Computed values

* FePtNi6 (space group Fm-3m): LDA (VWN) density of states within about 0.4 eV of the Fermi level 1.211 states/eV per atom, spin polarisation near the Fermi level -52.45 %, largest spin moment on one atom 2.935 μB